Simulation summary

| compound | symmetry | case | theory | remark | result |
|---|---|---|---|---|---|
| orthorhombic TaNb$_2$ | Fmmm | (001) surface plane, thickness t = 7.0 Å | LDA (VWN) | - | density of states within about 0.2 eV of the Fermi energy 1.224 states/eV per atom |
| AuCu4 | R-3m | (10-11) surface, 6.9 Å film | vdW-DF-C09 | - | density of states within about 0.2 eV of the Fermi energy 0.299 states/eV per atom |
| C49 HfSi$_2$ | Cmcm | (100) surface plane, thickness t = 7.3 Å | DFT (PBEsol) | - | density of states within about 0.2 eV of the Fermi energy 0.654 states/eV per atom |
| orthorhombic FePtNi$_2$ | Pmmm | (110) surface plane, thickness t = 4.2 Å | DFT (LDA) | - | density of states within about 0.2 eV of the Fermi energy 1.186 states/eV per atom; spin polarisation near the Fermi level -56.14 %; highest spin magnetic moment among all atomic sites 2.893 μB |
| rhombohedral RuRh | R$\bar{3}$m | (11$\bar{2}$0) surface plane, thickness t = 5.3 Å | PW91 | - | density of states within about 0.2 eV of the Fermi energy 1.523 states/eV per atom |
| trigonal Ga$_2$NP | P3m1 | - | DFT (PBEsol) | - | density of states within about 0.2 eV of the Fermi energy 0.088 states/eV per atom |
| β-FeB | Pnma | (001) surface plane, thickness t = 5.9 Å | DFT (r2SCAN) | - | density of states within about 0.2 eV of the Fermi energy 0.391 states/eV per atom; spin polarisation near the Fermi level -18.35 %; highest spin magnetic moment among all atomic sites 2.543 μB |
| alpha-SnO | - | - | DFT (LDA) | - | density of states within about 0.2 eV of the Fermi energy 0.050 states/eV per atom |
| fcc Ni | - | (311) surface plane, thickness t = 8.3 Å | DFT (LDA) | - | density of states within about 0.2 eV of the Fermi energy 1.697 states/eV per atom; spin polarisation near the Fermi level -75.76 %; highest spin magnetic moment among all atomic sites 0.682 μB |
| orthorhombic Ni$_2$InSb | Pmn2$_1$ | (100) surface plane, thickness t = 3.8 Å | DFT (LDA) | - | density of states within about 0.2 eV of the Fermi energy 0.779 states/eV per atom |
| α-Fe | - | (110) surface plane, thickness t = 7.9 Å | DFT (PBEsol) | - | density of states within about 0.2 eV of the Fermi energy 1.240 states/eV per atom; spin polarisation near the Fermi level 21.08 %; highest spin magnetic moment among all atomic sites 2.422 μB |
| monoclinic NaLiGa$_8$ | C2/m | (010) surface plane, thickness t = 6.3 Å | AM05 | doubtful | density of states within about 0.2 eV of the Fermi energy 0.370 states/eV per atom |
| tetragonal TiPt$_8$ | I4/mmm | (001) surface plane, thickness t = 5.9 Å | DFT (r2SCAN) | doubtful | density of states within about 0.2 eV of the Fermi energy 0.874 states/eV per atom |
| TaVH | Cm | - | DFT (PBEsol) | - | density of states within about 0.2 eV of the Fermi energy 0.623 states/eV per atom; average band velocity magnitude at E$_F$ 4.443 10⁵ m/s |
| rhombohedral TaNbC$_2$ | R$\bar{3}$m | - | DFT (r2SCAN) | - | density of states within about 0.2 eV of the Fermi energy 0.351 states/eV per atom |
| Fe$_3$Co$_2$ | - | (0001)-oriented slab, slab thickness ca. 8 Å, Miller indices {111} referred to the underlying cubic lattice | DFT (PBE) | - | density of states within about 0.2 eV of the Fermi energy 0.847 states/eV per atom; spin polarisation near the Fermi level -63.23 %; highest spin magnetic moment among all atomic sites 2.627 μB |
| orthorhombic W$_5$Mo | Cmmm | (010) surface plane, thickness t = 9.0 Å | rSCAN | - | density of states within about 0.2 eV of the Fermi energy 0.638 states/eV per atom |
| cubic CuAl$_3$ | Pm$\bar{3}$m | (111) surface plane, thickness t = 4.5 Å | DFT (PBEsol) | - | density of states within about 0.2 eV of the Fermi energy 0.672 states/eV per atom |
| vulcanite (CuTe) | - | two-dimensional structure, 2-layer slab | revPBE+D3(BJ) | - | density of states within about 0.2 eV of the Fermi energy 0.353 states/eV per atom |
| face-centered cubic Cd | - | (001) surface plane, thickness t = 13.5 Å | DFT (PBE) | doubtful | density of states within about 0.2 eV of the Fermi energy 0.387 states/eV per atom |
| TiSTe | P3m1 | sheet, 3 layers | PBE+D3(BJ) | - | density of states within about 0.2 eV of the Fermi energy 0.439 states/eV per atom |
| ZrPtGe2 | Pmn21 | (010) surface, 12.5 Å film | SCAN | - | density of states within about 0.2 eV of the Fermi energy 0.487 states/eV per atom |
| PdNiInSb | Pmn21 | - | DFT (r2SCAN) | - | density of states within about 0.2 eV of the Fermi energy 0.333 states/eV per atom |
| hexagonal MoN | P6$_3$/mmc | (10$\bar{1}$0) surface plane, thickness t = 4.9 Å | DFT (PBEsol) | - | density of states within about 0.2 eV of the Fermi energy 0.504 states/eV per atom |
| orthorhombic TaNbP$_2$ | Pmm2 | - | DFT (PBEsol) | doubtful | density of states within about 0.2 eV of the Fermi energy 0.110 states/eV per atom |
| B2 RuAl | Pm$\bar{3}$m | - | DFT (PBE) | - | density of states within about 0.2 eV of the Fermi energy 0.775 states/eV per atom; average band velocity magnitude at E$_F$ 5.665 10⁵ m/s |
| hexagonal Cu$_3$Sn | P6$_3$/mmc | - | DFT (LDA) | doubtful | density of states within about 0.2 eV of the Fermi energy 0.282 states/eV per atom |
| rock-salt LaSe | Fm-3m | (001) surface, 9.2 Å film | PBE+SOC | - | density of states within about 0.2 eV of the Fermi energy 0.456 states/eV per atom |
| cubic YP | Fm$\bar{3}$m | (001) surface plane, thickness t = 11.2 Å | DFT (LDA) | - | density of states within about 0.2 eV of the Fermi energy 0.102 states/eV per atom |
| orthorhombic FePt$_2$Ni | Pmmm | - | DFT (PBEsol) | - | density of states within about 0.2 eV of the Fermi energy 1.085 states/eV per atom; average band velocity magnitude at E$_F$ 3.116 10⁵ m/s; spin polarisation near the Fermi level -28.08 %; isotropic shear modulus μ (Hill approximation) 104.6 GPa; modulus of elasticity (Hill average) 274.0 GPa; highest spin magnetic moment among all atomic sites 2.934 μB |
| WC-type VN | - | - | DFT (PBEsol) | doubtful | density of states within about 0.2 eV of the Fermi energy 0.153 states/eV per atom |
| AlCu | P21/m | (010) surface, 5.4 Å film | DFT (PBEsol) | doubtful | density of states within about 0.2 eV of the Fermi energy 0.419 states/eV per atom |